Calculated properties

crystal, functional, remark, result
crystalline TaVN2 on Al2O3, r2SCAN with HSE06 band edges, a learned potential made the glass; doubtful, ΦBp 5.15 eV
Mo3Ni on SiO2, r2SCAN with HSE06 band edges, a learned potential made the glass; doubtful, ΦBp 5.072 eV
TcTi on Al2O3, r2SCAN with HSE06 band edges, a learned potential made the glass; doubtful, ΦBp 4.357 eV
Mo3Bi on Al2O3, r2SCAN with HSE06 band edges, a learned potential made the glass; doubtful, ΦBp 4.17 eV
"crystalline NiPt on ZrO2, with 4.5 interfacial O atoms per nm²", r2SCAN with HSE06 band edges, a learned potential made the glass; doubtful, ΦBp 2.496 eV
"largely disordered LaMo on Al2O3, with 7 interfacial O atoms per nm²", r2SCAN with HSE06 band edges, a learned potential made the glass; doubtful, ΦBp 5.303 eV
Cr3Ir on SiO2, r2SCAN with HSE06 band edges, a learned potential made the glass; doubtful, ΦBp 4.991 eV
"crystalline Nb3VN4 on ZrO2, with 2 interfacial O atoms per nm²", r2SCAN with HSE06 band edges, a learned potential made the glass; doubtful, ΦBp 3.762 eV
amorphous Nb0.8Y0.2O2.3 on 4H-SiC, r2SCAN with hybrid band edges, a learned potential made the glass, band offset VBM(4H-SiC) − VBM(Nb0.8Y0.2O2.3) 2.406 eV
"crystalline HfAlN2 on Al2O3, with 2 interfacial O atoms per nm²", r2SCAN with HSE06 band edges, a learned potential made the glass; doubtful, ΦBp 5.248 eV
4H-SiC channel with a SixZr1−xO2 (x = 0.7) dielectric, r2SCAN with hybrid band edges, a learned potential made the glass, band offset VBM(4H-SiC) − VBM(Si0.7Zr0.3O2) 3.105 eV
cubic Ca (110)/orthorhombic Bi2SiO5 (110) contact, r2SCAN+rVV10 with HSE06 band edges, this method failed a lab check: a barrier's change between two metals on one substrate, ΦBp 3.44 eV
"crystalline WC on Al2O3, with 4.5 interfacial O atoms per nm²", r2SCAN with HSE06 band edges, a learned potential made the glass; doubtful, ΦBp 2.633 eV
crystalline Ti3Au on HfO2, r2SCAN with HSE06 band edges, a learned potential made the glass; doubtful, ΦBp 4.377 eV
crystalline Hf3Ti on amorphous HfO2 with 4.5 O/nm² between them, r2SCAN with HSE06 band edges, a learned potential made the glass; doubtful, ΦBp 4.405 eV
largely disordered IrSr on HfO2, r2SCAN with HSE06 band edges, a learned potential made the glass; doubtful, ΦBp 4.461 eV
Tl3Zr on Al2O3, r2SCAN with HSE06 band edges, a learned potential made the glass; doubtful, ΦBp 4.617 eV
"crystalline MoWC2 on ZrO2, with 4.5 interfacial O atoms per nm²", r2SCAN with HSE06 band edges, a learned potential made the glass; doubtful, ΦBp 3.723 eV
GaN channel with an Al0.8La0.2O1.09N0.27 dielectric, r2SCAN with hybrid band edges, a learned potential made the glass, band offset VBM(GaN) − VBM(Al0.8La0.2O1.09N0.27) 0.122 eV
amorphous Si0.5Sm0.5O1.27N0.32 on GaN, r2SCAN with hybrid band edges, a learned potential made the glass; 4f levels left out, band offset VBM(GaN) − VBM(Si0.5Sm0.5O1.27N0.32) 0.214 eV
Ti (0001)/1L-BiOI contact, r2SCAN+rVV10 with HSE06 band edges, "this method failed a lab check: a barrier's change between two contacts, against spectra", ΦBp 2.68 eV
Rh3Zn on ZrO2, r2SCAN with HSE06 band edges, a learned potential made the glass; doubtful, ΦBp 3.395 eV
"crystalline Cu3Pt on HfO2, with 2 interfacial O atoms per nm²", r2SCAN with HSE06 band edges, a learned potential made the glass; doubtful, ΦBp 2.659 eV
"crystalline Ta3TiN4 on HfO2, with 4.5 interfacial O atoms per nm²", r2SCAN with HSE06 band edges, a learned potential made the glass; doubtful, ΦBp 3.623 eV